Simulation summary

Task: estimate the r2SCAN+D3(BJ) result for AgC<sub>2</sub>N<sub>3</sub> (Cmcm).
Answer: electron effective mass 0.41 m_e

Task: estimate the hybrid DFT (HSE06) result for NaLiCa2Cl6 (R3) (2 + 2 superlattice).
Answer: electron effective mass 0.42 m_e